DFT results

With r²SCAN, we obtain for YNi2Zn4 [P4_2/mnm] a Drude plasma energy ħΩ_p of 4.83 eV, an rms Fermi velocity ⟨v_F²⟩^(1/2) of 5.68 ×10⁵ m/s, a figure of merit ρ_0λ of 12.7 ×10⁻¹⁶ Ω m², a min. plasma freq. of 4.36 eV, a maximum plasma energy ħω_p of 5.67 eV and a resistivity × MFP along the best axis of 9.91 ×10⁻¹⁶ Ω m². With r2SCAN+rVV10, we obtain for Sr3PtI3 [P2_1/m] a Drude plasma energy ħΩ_p of 1.42 eV, an rms Fermi velocity ⟨v_F²⟩^(1/2) of 3.14 ×10⁵ m/s, a figure of merit ρ_0λ of 83.6 ×10⁻¹⁶ Ω m², a min. plasma freq. of 0.51 eV, a maximum plasma energy ħω_p of 2.00 eV and a resistivity × MFP along the best axis of 46.4 ×10⁻¹⁶ Ω m². With r²SCAN, we obtain for MoMnFe [R-3m] a Drude plasma energy ħΩ_p of 2.27 eV, an rms Fermi velocity ⟨v_F²⟩^(1/2) of 1.73 ×10⁵ m/s, a figure of merit ρ_0λ of 18.1 ×10⁻¹⁶ Ω m², a min. plasma freq. of 1.80 eV, a maximum plasma energy ħω_p of 2.47 eV and a resistivity × MFP along the best axis of 15.8 ×10⁻¹⁶ Ω m². With r²SCAN, we obtain for Ta5Mo4Rh [P4/mmm] a Drude plasma energy ħΩ_p of 4.88 eV, an rms Fermi velocity ⟨v_F²⟩^(1/2) of 5.32 ×10⁵ m/s, a figure of merit ρ_0λ of 12.1 ×10⁻¹⁶ Ω m², a min. plasma freq. of 3.99 eV, a maximum plasma energy ħω_p of 5.27 eV and a resistivity × MFP along the best axis of 10.3 ×10⁻¹⁶ Ω m². Calculations on TcRu3 [P6_3/mmc] with r²SCAN yield a Drude plasma energy ħΩ_p of 6.37 eV, an rms Fermi velocity ⟨v_F²⟩^(1/2) of 5.27 ×10⁵ m/s, a figure of merit ρ_0λ of 7.41 ×10⁻¹⁶ Ω m², a min. plasma freq. of 6.04 eV, a maximum plasma energy ħω_p of 6.97 eV and a resistivity × MFP along the best axis of 6.05 ×10⁻¹⁶ Ω m². With r²SCAN, we obtain for Ba2Ag3In6 [P-62m] a Drude plasma energy ħΩ_p of 2.98 eV, an rms Fermi velocity ⟨v_F²⟩^(1/2) of 4.90 ×10⁵ m/s, a figure of merit ρ_0λ of 28.8 ×10⁻¹⁶ Ω m², a min. plasma freq. of 2.31 eV, a maximum plasma energy ħω_p of 3.99 eV and a resistivity × MFP along the best axis of 14.9 ×10⁻¹⁶ Ω m². With r²SCAN, we obtain for Sc2ZnSi2 [C2/m] a Drude plasma energy ħΩ_p of 2.67 eV, an rms Fermi velocity ⟨v_F²⟩^(1/2) of 3.06 ×10⁵ m/s, a figure of merit ρ_0λ of 23.3 ×10⁻¹⁶ Ω m², a min. plasma freq. of 2.47 eV, a maximum plasma energy ħω_p of 2.88 eV and a resistivity × MFP along the best axis of 18.9 ×10⁻¹⁶ Ω m². With r²SCAN, we obtain for ordered Mg0.2Zn0.8Cu [P4/mmm] a Drude plasma energy ħΩ_p of 8.77 eV, an rms Fermi velocity ⟨v_F²⟩^(1/2) of 12.5 ×10⁵ m/s, a figure of merit ρ_0λ of 8.13 ×10⁻¹⁶ Ω m², a min. plasma freq. of 8.04 eV, a maximum plasma energy ħω_p of 9.11 eV and a resistivity × MFP along the best axis of 7.51 ×10⁻¹⁶ Ω m². Calculations on Sc2MgRh2 [P4/mbm] with r²SCAN yield a Drude plasma energy ħΩ_p of 3.83 eV, an rms Fermi velocity ⟨v_F²⟩^(1/2) of 5.50 ×10⁵ m/s, a figure of merit ρ_0λ of 19.9 ×10⁻¹⁶ Ω m², a min. plasma freq. of 3.72 eV, a maximum plasma energy ħω_p of 4.04 eV and a resistivity × MFP along the best axis of 18.3 ×10⁻¹⁶ Ω m². With r²SCAN, we obtain for Ti2PSe [R3m] a Drude plasma energy ħΩ_p of 4.02 eV, an rms Fermi velocity ⟨v_F²⟩^(1/2) of 3.97 ×10⁵ m/s, a figure of merit ρ_0λ of 12.3 ×10⁻¹⁶ Ω m², a min. plasma freq. of 3.88 eV, a maximum plasma energy ħω_p of 4.29 eV and a resistivity × MFP along the best axis of 10.7 ×10⁻¹⁶ Ω m². With r²SCAN, we obtain for TiFe14Ge [Cmmm] a Drude plasma energy ħΩ_p of 3.86 eV, an rms Fermi velocity ⟨v_F²⟩^(1/2) of 3.79 ×10⁵ m/s, a figure of merit ρ_0λ of 15.1 ×10⁻¹⁶ Ω m², a min. plasma freq. of 3.74 eV, a maximum plasma energy ħω_p of 4.05 eV and a resistivity × MFP along the best axis of 12.5 ×10⁻¹⁶ Ω m². With r²SCAN, we obtain for TiIrPdAl [I-4m2] a Drude plasma energy ħΩ_p of 2.19 eV, an rms Fermi velocity ⟨v_F²⟩^(1/2) of 3.06 ×10⁵ m/s, a figure of merit ρ_0λ of 35.0 ×10⁻¹⁶ Ω m², a min. plasma freq. of 1.89 eV, a maximum plasma energy ħω_p of 2.69 eV and a resistivity × MFP along the best axis of 21.8 ×10⁻¹⁶ Ω m². Calculations on Hf4AuIn [P4/mmm] with r²SCAN yield a Drude plasma energy ħΩ_p of 3.08 eV, an rms Fermi velocity ⟨v_F²⟩^(1/2) of 3.76 ×10⁵ m/s, a figure of merit ρ_0λ of 22.5 ×10⁻¹⁶ Ω m², a min. plasma freq. of 3.08 eV, a maximum plasma energy ħω_p of 3.09 eV and a resistivity × MFP along the best axis of 22.2 ×10⁻¹⁶ Ω m². With r²SCAN, we obtain for Au8InGe2 [C2/m] a Drude plasma energy ħΩ_p of 5.03 eV, an rms Fermi velocity ⟨v_F²⟩^(1/2) of 7.98 ×10⁵ m/s, a figure of merit ρ_0λ of 16.5 ×10⁻¹⁶ Ω m², a min. plasma freq. of 4.80 eV, a maximum plasma energy ħω_p of 5.21 eV and a resistivity × MFP along the best axis of 15.5 ×10⁻¹⁶ Ω m². Calculations on Y3Rh2AgIn3 [P-62m] with r²SCAN yield a Drude plasma energy ħΩ_p of 4.07 eV, an rms Fermi velocity ⟨v_F²⟩^(1/2) of 4.89 ×10⁵ m/s, a figure of merit ρ_0λ of 15.9 ×10⁻¹⁶ Ω m², a min. plasma freq. of 3.45 eV, a maximum plasma energy ħω_p of 5.09 eV and a resistivity × MFP along the best axis of 11.7 ×10⁻¹⁶ Ω m². With r²SCAN, we obtain for Co6Ni5Rh [Cmmm] a Drude plasma energy ħΩ_p of 5.88 eV, an rms Fermi velocity ⟨v_F²⟩^(1/2) of 4.30 ×10⁵ m/s, a figure of merit ρ_0λ of 8.29 ×10⁻¹⁶ Ω m², a min. plasma freq. of 5.71 eV, a maximum plasma energy ħω_p of 6.14 eV and a resistivity × MFP along the best axis of 7.47 ×10⁻¹⁶ Ω m². Calculations on Pt2Ge3 [P63/mmc] with r²SCAN yield a Drude plasma energy ħΩ_p of 5.51 eV, an rms Fermi velocity ⟨v_F²⟩^(1/2) of 7.92 ×10⁵ m/s, a figure of merit ρ_0λ of 13.4 ×10⁻¹⁶ Ω m², a min. plasma freq. of 4.48 eV, a maximum plasma energy ħω_p of 5.96 eV and a resistivity × MFP along the best axis of 11.5 ×10⁻¹⁶ Ω m². Calculations on Ba3Pt2Ag4 [C2/m] with r²SCAN yield a Drude plasma energy ħΩ_p of 3.27 eV, an rms Fermi velocity ⟨v_F²⟩^(1/2) of 6.06 ×10⁵ m/s, a figure of merit ρ_0λ of 29.4 ×10⁻¹⁶ Ω m², a min. plasma freq. of 2.33 eV, a maximum plasma energy ħω_p of 3.97 eV and a resistivity × MFP along the best axis of 20.5 ×10⁻¹⁶ Ω m². With r²SCAN, we obtain for MgZr5Ir6 [Immm] a Drude plasma energy ħΩ_p of 4.54 eV, an rms Fermi velocity ⟨v_F²⟩^(1/2) of 4.74 ×10⁵ m/s, a figure of merit ρ_0λ of 12.9 ×10⁻¹⁶ Ω m², a min. plasma freq. of 3.28 eV, a maximum plasma energy ħω_p of 6.27 eV and a resistivity × MFP along the best axis of 6.75 ×10⁻¹⁶ Ω m². With r²SCAN, we obtain for Ti6AlAs2 [P-62m] a Drude plasma energy ħΩ_p of 2.09 eV, an rms Fermi velocity ⟨v_F²⟩^(1/2) of 2.80 ×10⁵ m/s, a figure of merit ρ_0λ of 31.9 ×10⁻¹⁶ Ω m², a min. plasma freq. of 1.58 eV, a maximum plasma energy ħω_p of 2.86 eV and a resistivity × MFP along the best axis of 17.3 ×10⁻¹⁶ Ω m². Calculations on Ba2ZnSn3 [Pmm2] with r²SCAN yield a Drude plasma energy ħΩ_p of 2.88 eV, an rms Fermi velocity ⟨v_F²⟩^(1/2) of 4.96 ×10⁵ m/s, a figure of merit ρ_0λ of 31.9 ×10⁻¹⁶ Ω m², a min. plasma freq. of 2.03 eV, a maximum plasma energy ħω_p of 3.52 eV and a resistivity × MFP along the best axis of 22.6 ×10⁻¹⁶ Ω m². With r²SCAN, we obtain for Cu5AgAu4 [P4/mmm] a Drude plasma energy ħΩ_p of 8.14 eV, an rms Fermi velocity ⟨v_F²⟩^(1/2) of 11.5 ×10⁵ m/s, a figure of merit ρ_0λ of 8.71 ×10⁻¹⁶ Ω m², a min. plasma freq. of 7.98 eV, a maximum plasma energy ħω_p of 8.22 eV and a resistivity × MFP along the best axis of 8.24 ×10⁻¹⁶ Ω m². With r2SCAN+rVV10, we obtain for Y6Te5Se [C2/m] a Drude plasma energy ħΩ_p of 1.82 eV, an rms Fermi velocity ⟨v_F²⟩^(1/2) of 3.54 ×10⁵ m/s, a figure of merit ρ_0λ of 57.3 ×10⁻¹⁶ Ω m², a min. plasma freq. of 1.65 eV, a maximum plasma energy ħω_p of 2.06 eV and a resistivity × MFP along the best axis of 46.1 ×10⁻¹⁶ Ω m². With r²SCAN, we obtain for Sr13Al6Ge8O [C2/m] a Drude plasma energy ħΩ_p of 1.55 eV, an rms Fermi velocity ⟨v_F²⟩^(1/2) of 3.29 ×10⁵ m/s, a figure of merit ρ_0λ of 75.3 ×10⁻¹⁶ Ω m², a min. plasma freq. of 0.32 eV, a maximum plasma energy ħω_p of 2.49 eV and a resistivity × MFP along the best axis of 31.6 ×10⁻¹⁶ Ω m². Calculations on Ti4Fe [I4/mmm] with r²SCAN yield a Drude plasma energy ħΩ_p of 3.34 eV, an rms Fermi velocity ⟨v_F²⟩^(1/2) of 2.75 ×10⁵ m/s, a figure of merit ρ_0λ of 13.0 ×10⁻¹⁶ Ω m², a min. plasma freq. of 2.22 eV, a maximum plasma energy ħω_p of 3.78 eV and a resistivity × MFP along the best axis of 9.97 ×10⁻¹⁶ Ω m². Calculations on Hf2Ni2Sb [P4/mbm] with r²SCAN yield a Drude plasma energy ħΩ_p of 3.15 eV, an rms Fermi velocity ⟨v_F²⟩^(1/2) of 4.40 ×10⁵ m/s, a figure of merit ρ_0λ of 23.4 ×10⁻¹⁶ Ω m², a min. plasma freq. of 2.40 eV, a maximum plasma energy ħω_p of 4.26 eV and a resistivity × MFP along the best axis of 13.7 ×10⁻¹⁶ Ω m². With r²SCAN, we obtain for Ti2AlSn [P4/mmm] a Drude plasma energy ħΩ_p of 4.06 eV, an rms Fermi velocity ⟨v_F²⟩^(1/2) of 4.23 ×10⁵ m/s, a figure of merit ρ_0λ of 13.3 ×10⁻¹⁶ Ω m², a min. plasma freq. of 3.57 eV, a maximum plasma energy ħω_p of 4.29 eV and a resistivity × MFP along the best axis of 12.1 ×10⁻¹⁶ Ω m². Calculations on Sr2Pd3ZnGa4 [P-4m2] with r²SCAN yield a Drude plasma energy ħΩ_p of 4.88 eV, an rms Fermi velocity ⟨v_F²⟩^(1/2) of 6.44 ×10⁵ m/s, a figure of merit ρ_0λ of 13.8 ×10⁻¹⁶ Ω m², a min. plasma freq. of 3.63 eV, a maximum plasma energy ħω_p of 5.40 eV and a resistivity × MFP along the best axis of 11.0 ×10⁻¹⁶ Ω m². Calculations on Pt3SnSb5 [P2/m] with r²SCAN yield a Drude plasma energy ħΩ_p of 3.29 eV, an rms Fermi velocity ⟨v_F²⟩^(1/2) of 6.61 ×10⁵ m/s, a figure of merit ρ_0λ of 31.8 ×10⁻¹⁶ Ω m², a min. plasma freq. of 2.36 eV, a maximum plasma energy ħω_p of 4.23 eV and a resistivity × MFP along the best axis of 19.7 ×10⁻¹⁶ Ω m². Calculations on Zr4Co3Ga16 [P4/mmm] with r²SCAN yield a Drude plasma energy ħΩ_p of 3.24 eV, an rms Fermi velocity ⟨v_F²⟩^(1/2) of 4.28 ×10⁵ m/s, a figure of merit ρ_0λ of 21.4 ×10⁻¹⁶ Ω m², a min. plasma freq. of 2.33 eV, a maximum plasma energy ħω_p of 3.61 eV and a resistivity × MFP along the best axis of 17.4 ×10⁻¹⁶ Ω m². Calculations on CaMgIr [P-62m] with r²SCAN yield a Drude plasma energy ħΩ_p of 3.09 eV, an rms Fermi velocity ⟨v_F²⟩^(1/2) of 4.12 ×10⁵ m/s, a figure of merit ρ_0λ of 22.7 ×10⁻¹⁶ Ω m², a min. plasma freq. of 2.98 eV, a maximum plasma energy ħω_p of 3.28 eV and a resistivity × MFP along the best axis of 21.0 ×10⁻¹⁶ Ω m². Calculations on YAuSi [Immm] with r²SCAN yield a Drude plasma energy ħΩ_p of 3.11 eV, an rms Fermi velocity ⟨v_F²⟩^(1/2) of 4.47 ×10⁵ m/s, a figure of merit ρ_0λ of 26.1 ×10⁻¹⁶ Ω m², a min. plasma freq. of 2.79 eV, a maximum plasma energy ħω_p of 3.37 eV and a resistivity × MFP along the best axis of 18.9 ×10⁻¹⁶ Ω m².